[r²SCAN] BaPd4Sn2Sr (space group No. 187): V/N = 25.0 Å3/atom
[r²SCAN] Ag2La3Pd7 (space group No. 166): enthalpy of formation = -0.67 eV per atom
[r²SCAN+rVV10] SeTe3 (space group No. 65): number of electrons in occupied 5s states per Te atom = 1.9, occupied Te 5s band center relative to the Fermi level = -11.61 eV, number of electrons in occupied 5p states per Te atom = 3.9, occupied Te 5p band center relative to the Fermi level = -3.48 eV, number of electrons in occupied 4p states per Se atom = 4.3, occupied Se 4p band center relative to the Fermi level = -3.42 eV
[r²SCAN + SOC] N8ORaSi6 (space group No. 44): VB spin splitting = 2 meV, valence-band spin-splitting constant = 0.07 eV Å, spin-splitting energy ΔE (CB) = 1 meV, spin-splitting strength α in the conduction band = 0.10 eV Å